According to LAK on r2SCAN geometries, an O atom (bonded to 3 In and 1 Zn at 1.92 to 2.32 Å) in a-InGaZnO4 (pristine, quenched model 2) (remark: such values missed their lab check; a learned potential made the glass) has a ¹⁷O quadrupolar coupling constant C_Q of 4.59 MHz.